In experiments on undoped ZnSiP2 (I-42d), the band gap is 2.08 eV (300 K, pseudodirect, reflectance spectra).
Task: estimate the HSE06 result for Mo substituting for Zn (Mo_Zn) in chalcopyrite zinc silicon phosphide [I-42d] (1 out of 8).
Answer: computed largest gap near EF 1.060 eV and computed occupied-unoccupied gap 1.060 eV